First-principles data

MACE-MPA-0+D3(BJ) (machine-learned potential) predicts that a neutral arsenic monovacancy (V_As) (4-fold site) in As3CsMg2Zn2 (P-4m2, #115) (32-atom cell, from the pure elements) has a ΔE_f of 1.91 eV.